First-principles data

HSE06 + SOC predicts that holes in strontium zinc tantalate (Sr₃ZnTa₂O₉) (space group P3̄m1, trigonal) has a Seebeck coefficient α for a doping density of 1e+18/cm³ at 600 K of 843 uV/K, a Seebeck coefficient α for a doping density of 1e+19/cm³ at 600 K of 644 uV/K, a Seebeck coefficient α for a doping density of 1e+20/cm³ at 600 K of 446 uV/K and a Seebeck coefficient α for a doping density of 1e+21/cm³ at 600 K of 252 uV/K.